Calculated properties

[r²SCAN] tetragonal Au3Mg2Ba (P4/mmm): N(E) within ~0.4 eV of EF = 0.416 states/eV per atom
[OFR2] tetragonal Sn2CuS4 (I41/amd), Cd substitutional on Cu, substituted fraction x = 1/4: N(E) within ~0.4 eV of EF = 0.421 states/eV per atom